{"compound": "WGeC2", "space_group": "#115", "method": "WC", "density of states within about 0.2 eV of the Fermi level [states/eV per atom]": 0.484, "mean Fermi velocity [10⁵ m/s]": 5.479}
{"compound": "akimotoite (MgSiO3)", "system": "at 12 GPa", "experimental value": "MgSiO3 (enstatite, Pbca) at ambient pressure: band gap 8.8 eV (300 K, normal-incidence specular reflectance)", "method": "PBE", "calculated smallest direct gap [eV]": 6.617}
{"compound": "cubic Rb2S", "method": "PBE", "electron effective mass [electron masses]": 0.34}
{"compound": "rock-salt ScP", "space_group": "Fm-3m", "method": "r²SCAN", "Drude plasma energy (mean over directions) [eV]": 2.704, "resistivity times mean free path, ρλ (mean over directions) [10⁻¹⁶ Ω m²]": 49.02, "Poisson's ratio (Hill average)": 0.222, "longitudinal speed of sound in a polycrystal [km/s]": 7.638, "transverse speed of sound in a polycrystal [km/s]": 4.565, "elastic Debye temperature [K]": 565.6}
{"compound": "InAlPAs", "space_group": "Pmm2", "method": "HSE06@PBE", "calculated band gap [eV]": 1.8}
{"compound": "GaAl2N3", "space_group": "#139", "system": "-1.5% (100) biaxial strain", "method": "PBEsol on HSE06 bands with spin–orbit coupling", "electron mobility at 300 K (mean over directions) [cm²/(V s)]": 334.4, "electron mobility at 300 K (in the strained plane, on average) [cm²/(V s)]": 320.5, "electron mobility at 300 K (normal to the strained plane) [cm²/(V s)]": 362.2, "hole mobility at 300 K (mean over directions) [cm²/(V s)]": 128.0, "hole mobility at 300 K (in the strained plane, on average) [cm²/(V s)]": 136.4, "hole mobility at 300 K (normal to the strained plane) [cm²/(V s)]": 111.0}
{"compound": "CaC6", "space_group": "#221", "method": "MACE-MPA-0 (machine-learned potential)", "lowest optical phonon at the zone centre (negative if imaginary) [cm⁻¹]": -370.0}
{"compound": "CuRu3Al2", "space_group": "P-3m1", "method": "PET-OMAD-S (machine-learned potential)", "lowest optical phonon at the zone centre (negative if imaginary) [cm⁻¹]": 124.8}